DFT results

- CaSi2O5 (No. 15), with the lattice vectors of CaGe2O5: hybrid DFT (HSE06) calculated Eg (direct) 5.820 eV
- InAl3P3As (No. 156), with the lattice vectors of GaAl3P3As: hybrid DFT (HSE06) calculated Eg (direct) 2.517 eV